compound & system & theory & remark & electron barrier shift (positive for an increase in effective work function) [eV] \\
\hline
C_O substitution in the Mo(110)/amorphous SiO2/Mo(110) sandwich containing 1.8 extra O per nm² & interface #1, 1.4 Å from the electrode's outermost atomic layer, first shell of 2 Mo and 1 Si, 8.9×10¹³/cm² & hybrid DFT (HSE06) & one site in one model; includes a wider rearrangement of the stack; only its sign was checked against measurements & 0.10 \\